DFT results

ZrSi5C6 [R3] by MS1 → volume 11.2 Å³ per atom
CsRbSn₂O₃ [No. 166], at a pressure of 1.5 GPa by r2SCAN → volume 23.7 Å³ per atom